At the HSE06 level, a defect pair of zinc-site lithium and a zinc vacancy defect in zinc oxide (ZnO) (charge -2, spin 1/2, about C1 symmetry, nucleus: O with 3 Zn at 1.93 to 1.94 Å and 1 Li at 1.96 Å, 2.95 Å from the atom with the most spin) shows an isotropic ¹⁷O hyperfine coupling a of -6.43 MHz, an axial ¹⁷O hyperfine coupling b (A∥ = a + 2b) of -4.65 MHz, a quadrupole coupling eQVzz/h of ¹⁷O of 2.73 MHz, a field-gradient asymmetry η of 0.14, a net spin on the atom (in its Voronoi cell) of 0.025 electrons and a net s spin on the atom (in its PAW sphere) of 0.001 electrons. According to HSE06, silicon-site phosphorus in alpha-quartz silica (charge 0, spin 1/2, about C2 symmetry, nucleus: O with 1 Si at 1.62 Å and 1 P at 1.67 Å, 1.67 Å from the atom with the most spin, mean of 2 alike) (remark: this charge is never the stable one) has an isotropic ¹⁷O hyperfine coupling a of -144 MHz, an axial ¹⁷O hyperfine coupling b (A∥ = a + 2b) of -29.2 MHz, a quadrupole coupling eQVzz/h of ¹⁷O of -6.15 MHz, a field-gradient asymmetry η of 0.48, a net spin on the atom (in its Voronoi cell) of 0.177 electrons and a net s spin on the atom (in its PAW sphere) of 0.016 electrons. According to r2SCAN on HSE06 geometries, a defect pair of oxygen-site carbon and an oxygen vacancy defect in monoclinic hafnium oxide [P2$_{1}$/c] (charge +1, spin 1/2, on the O site with 4 Hf at a mean 2.20 Å and the O site with 3 Hf at a mean 2.08 Å, about C1 symmetry, nucleus: O with 3 Hf at 2.01 to 2.17 Å, 3.03 Å from the atom with the most spin) (remark: this charge is never the stable one; in a test radical the isotropic part was over 25% off the all-electron value) has an isotropic ¹⁷O hyperfine coupling a of -5.63 MHz and an axial ¹⁷O hyperfine coupling b (A∥ = a + 2b) of -4.04 MHz. According to HSE06, aluminum-site magnesium in alpha-alumina [R$\bar{3}$c] (charge +1, spin 1, about C1 symmetry, nucleus: O with 3 Al at 1.86 to 2.04 Å, 6.18 Å from the atom with the most spin) has an isotropic ¹⁷O hyperfine coupling a of -22.6 MHz, an axial ¹⁷O hyperfine coupling b (A∥ = a + 2b) of -52.4 MHz, a quadrupole coupling eQVzz/h of ¹⁷O of -11.5 MHz, a field-gradient asymmetry η of 0.24, a net spin on the atom (in its Voronoi cell) of 0.659 electrons and a net s spin on the atom (in its PAW sphere) of 0.010 electrons. At the HSE06 level, gallium-site vanadium in IGZO (InGaZnO$_{4}$) [P2/m] (Ga and Zn ordered in rows, charge +1, spin 1/2, about Cs symmetry, nucleus: O with 1 V at 1.92 Å and 3 In at 2.21 to 2.29 Å, 1.92 Å from the atom with the most spin) shows an isotropic ¹⁷O hyperfine coupling a of 2.58 MHz, an axial ¹⁷O hyperfine coupling b (A∥ = a + 2b) of -4.45 MHz, a quadrupole coupling eQVzz/h of ¹⁷O of -1.15 MHz, a field-gradient asymmetry η of 0.67, a net spin on the atom (in its Voronoi cell) of 0.019 electrons and a net p spin on the atom (in its PAW sphere) of 0.005 electrons. According to HSE06, zirconium-site aluminum in monoclinic zirconia (charge 0, spin 1/2, about C1 symmetry, nucleus: O with 1 Al at 1.86 Å and 2 Zr at 2.04 to 2.16 Å, 2.68 Å from the atom with the most spin) (remark: a lower, rearranged state exists) has an isotropic ¹⁷O hyperfine coupling a of -6.00 MHz, an axial ¹⁷O hyperfine coupling b (A∥ = a + 2b) of -5.33 MHz, a quadrupole coupling eQVzz/h of ¹⁷O of -1.04 MHz, a field-gradient asymmetry η of 0.39, a net spin on the atom (in its Voronoi cell) of 0.029 electrons and a net s spin on the atom (in its PAW sphere) of 0.001 electrons. At the HSE06 level, titanium-site copper in anatase titanium dioxide (charge +1, spin 2, about Cs symmetry, nucleus: O with 2 Ti at 1.92 Å and 1 Cu at 1.96 Å, 1.96 Å from the atom with the most spin) (remark: a lower, rearranged state exists) shows an isotropic ¹⁷O hyperfine coupling a of -13.8 MHz, an axial ¹⁷O hyperfine coupling b (A∥ = a + 2b) of -9.73 MHz, a net spin on the atom (in its Voronoi cell) of 0.231 electrons, a net s spin on the atom (in its PAW sphere) of 0.008 electrons and a net p spin on the atom (in its PAW sphere) of 0.197 electrons.